DFT results

Formula, Symmetry, System, Theory, Work function [eV]
YMnRuGe2, #119, "(001) surface plane, top layer Ge, then MnRu", r2SCAN, 4.8
L12 Pt3Al, -, "(110) surface plane, top layer 2 Pt, then PtAl", r2SCAN, 4.7